Calculated properties

r2SCAN on r2SCAN+rVV10 geometries run on bare diamond(100), with symmetric dimers (2×1), surface C atom (bonded to H and 3 C; 0.1 Å above the adsorbate-free surface's top heavy atom) beside reacted MeOH (split into CH3O (on C) and H (on C)), coverage 0.99 per nm² (remark: other products may be lower) finished: ground-state q_Bader(C) = 0.01 e, final-state partial charge on C from Bader analysis, including the charge of the core hole = -0.95 e
HSE06-D3(BJ)//r2SCAN+rVV10 run on clean c(4×4)β-reconstructed AlAs(001) surface, reaction AsH3(g) → AsH2* + H* (dissociative adsorption) at the two atoms of one dimer (bare As and bare As), the block's centre dimer, cell area 1.28 nm² (remark: its k-points omit Γ, so the gap may be too wide) finished: calculated band gap of the thin slab before the reaction step (surface states included) = 1.63 eV, highest occupied level of the slab relative to the vacuum level before the reaction = -5.55 eV, slab LUMO energy relative to vacuum before the reaction step = -3.92 eV, calculated energy gap of the thin slab including surface states at the reaction's saddle point = 1.30 eV
r2SCAN run on amorphous indium gallium zinc oxide with an atomic ratio of In:Ga:Zn = 1:1:2, Ga atom (with a share of the trapped electrons; neighbours O at 1.89, 1.90 and 1.91 Å; nearest metal In at 2.66 Å; 1.63 Å from the defect) at an O vacancy holding one H (charge -1; as H on metal; the missing O was bonded to 1 In, 1 Ga and 2 Zn; nearest metals In at 1.6 Å, Ga at 1.6 Å, Zn at 2.5 Å, Ga at 2.9 Å and Zn at 2.9 Å) (remark: a learned potential made the glass; metals trap two of the electrons, and in HSE06 such forms are almost never as stable as charge +1) finished: s-electron gain inside the atomic sphere vs. the same atom with no defect = 0.07
r2SCAN+rVV10 run on bare Mo(110), band of the C-H stretch of CH3 bonded to Ga and Mo (the lower in wavenumber of 2 such; one mode per cell) at the reacting site after the step GaMe3 → GaMe2* + Me*, 1.1 nm² cell (remark: the product may have lower forms) finished: average length of the bonds undergoing the stretching vibration = 1.107 Å, Cartesian spring constant between the bonded atoms along the internuclear axis = 25.5 eV/Å²
harmonic transition-state theory on optB88-vdW//rev-vdW-DF2 run on reaction Ru(EtCp)2* → Ru(cyclo[C(CHCH3)CHCHCHCH])(EtCp)* + H* on Ru(0001) precovered with 7.5 CO per nm², lateral cell area: 1.59 nm² (remark: the same calculation in rev-vdW-DF2 missed its lab check on clean surfaces' barriers; may be too fast, as any rise to the separated fragments isn't counted) finished: lg(k_fwd/s⁻¹) at 200 °C = 7.2, lg(k_fwd/s⁻¹) at 300 °C = 8.2, lg(k_fwd/s⁻¹) at 400 °C = 8.9
RPA@PBEsol//r2SCAN+rVV10 run on Ge(110)-H surface (one H on each top Ge atom) at an adsorbed HCl coverage of 2.2 per nm², reaction HCl(g) → HCl(surface, split or whole), A = 1.36 nm² per surface cell (remark: r2SCAN+rVV10 missed its lab check on metals; a rebuilt layer, which a real surface needn't reach) finished: mean ΔE_rxn from zero up to this coverage = -0.18 eV
binary-encounter-Bethe (BEB) theory on Hartree-Fock orbitals with an ωB97M-V threshold run on gaseous NiCl, name: nickel monochloride (remark: not checked against measurements; its ionization threshold is unsure; an electronic state is unsure) finished: ionization rate constant Kiz for Maxwellian electrons at Te = 2 eV = 2.9e-16 m³/s, ionization rate constant Kiz for Maxwellian electrons at Te = 3 eV = 2.1e-15 m³/s
HSE06 on r2SCAN geometries run on amorphous-phase In₂O₃, In atom (bonded to 5 O; 3.91 Å from the defect) at interstitial H (charge -1; as H on metal; nearest metals In at 1.9 Å, In at 2.7 Å, In at 2.9 Å, In at 3.1 Å and In at 3.2 Å) (remark: such values missed their lab check, which had only other elements; a learned potential made the glass; usually not the lowest form at this charge) finished: C_Q(¹¹⁵In) = 279 MHz
r2SCAN+rVV10 run on SnS-type SiS monolayer, second-lowest form kept from a search in a 2×2 cell, on the polar form's lattice, space group Pc (remark: not checked against measurements; the gap closes away from the polar form, so it's sensitive to the k-mesh; the gap closes, so it's sensitive to the k-mesh; only roughly relaxed, and may have returned to the polar or another known form) finished: total energy minus that of the polar form = -392.00 meV per 4-atom cell
LAK ΔSCF on r2SCAN geometries run on amorphous-phase Ga₂O₃, Ga atom (neighbours O at 1.84, 1.84 and 1.94 Å; H at 1.54 Å; nearest metal Ga at 2.92 Å; 1.54 Å from the defect) at an O vacancy with one H 3.0 Å away (charge -1; as H on metal; the missing O was bonded to 3 Ga; the metals nearest to the vacant site are Ga at 1.5 Å, Ga at 1.8 Å, Ga at 2.3 Å, Ga at 3.2 Å and Ga at 3.5 Å) (remark: not checked against measurements; a learned potential made the glass; metals trap two of the electrons; without the cell's charged background, about 0.2 eV higher per unit of positive charge) finished: Ga 2p XPS binding energy shift vs. the mean over Ga atoms in the defect-free film = -0.85 eV
r2SCAN+rVV10 run on short-circuited Mo(110)/Pca2_1-HfO₂(001)/Mo(110) heterostructure, 8 cation planes thick, bcc Mo strained to fit the film, abrupt single-domain model, polarization counted from cubic fluorite, with 1 O removed for each outermost cation at its top interface, polarized away from the top interface (remark: not checked against measurements) finished: out-of-plane polarisation at the film centre normalised to the bulk value = 110 %
r2SCAN ΔSCF on r2SCAN+rVV10 geometries run on clean (111) surface of aluminum, C atom (in C2H5; bonded to 2 H and C, and to Al of the surface) of reacted GaEt3 (split into C4H10Ga (on Al) and C2H5 (on Al)), adsorbed at a surface density of 0.91 × 10¹⁴ per cm² (remark: not checked against measurements; other products may be lower) finished: core-level C 1s binding-energy shift (relative to C bonded to 2 H, C and Ga in gaseous GaEt3, after adding the adsorbate-free surface's work function) = -2.27 eV, initial-state part of the C 1s shift (relative to C bonded to 2 H, C and Ga in gaseous GaEt3, after adding the adsorbate-free surface's work function) = 0.02 eV, final-state (screening) part of the C 1s shift (relative to C bonded to 2 H, C and Ga in gaseous GaEt3, after adding the adsorbate-free surface's work function) = -2.29 eV
ωB97M-V//ωB97X-D3(BJ) run on gaseous Ti(NMe2)3(SMe), name: tris(dimethylamido)(methanethiolato)titanium finished: S 3p character of the orbital vacated on vertical ionization = 66 %, N 2p character of the orbital vacated on vertical ionization = 20 %, H 1s character of the orbital vacated on vertical ionization = 8 %, RMS radius of the orbital vacated by vertical ionization = 2.2 Å
ωB97X-D3(BJ) run on gaseous MoO(CH3CH(CH3)O)F3 finished: permanent electric dipole moment (μ) = 4.55 D
r2SCAN run on amorphous indium gallium zinc oxide with an atomic ratio of In:Ga:Zn = 3:1:1, hydroxyl's H at an O vacancy holding two H (charge +2) (remark: such values missed their lab check, which had only other elements; a learned potential made the glass; some sites include a lasting rearrangement of the glass) finished: unsigned quadrupolar coupling C_Q of the ²H nucleus, average of 8 sites = 0.244 MHz, ²H C_Q magnitude (min. of 8 sites) = 0.204 MHz, largest absolute ²H quadrupole coupling constant C_Q among 8 sites = 0.286 MHz, spread (1 s.d.) in the absolute value of the nuclear quadrupole coupling constant C_Q of ²H among 8 sites = 0.032 MHz
DD-PBE0 run on F_O in amorphous In-Zn oxide (In:Zn = 1:5), O site originally coordinated by three Zn at 1.96, 1.98 and 2.00 Å and one In at 2.23 Å (remark: a learned potential made the glass; not checked against measurements; one site in one model) finished: Fermi level, counted upwards from the conduction band minimum, at which the ion takes two electrons and parts into a neutral O vacancy and a distant ion (charge +1) = 0.65 eV